Cr3Mn3B4 [Amm2] / r2SCAN / bulk elastic modulus 231 GPa
MgTcF6 [P-31c] / r2SCAN / Tc–F nearest-neighbor distance 1.94 angstrom / Mg–F nearest-neighbor distance 1.99 angstrom
BaCeGeO5 [C2/c] / r2SCAN shifted to the HSE06 gap / long-wavelength limit of the optical refractive index n_∞ 1.88 / high-frequency dielectric constant 3.52 / index of refraction at 589 nm 1.92 / optical birefringence (λ → ∞) 0.094 / birefringence at a wavelength of 589 nm 0.102 / V-number 30
Co8RhS8 [Fm-3m] / r2SCAN / cobalt 3d occupation number per atom 7.9 / mean energy of the filled cobalt 3d states measured from the Fermi level -2.13 eV / rhodium 4d occupation number per atom 8.0 / mean energy of the filled rhodium 4d states measured from the Fermi level -3.23 eV / sulfur 3p occupation number per atom 4.4 / mean energy of the filled sulfur 3p states measured from the Fermi level -5.65 eV